Simulation summary

| crystal | space group | system | method | electron affinity (EA) [eV] |
|---|---|---|---|---|
| InAlAs2 | P3m1 | (11-20) surface plane, 12.4 Å thick layer | HLE16 | 4.74 |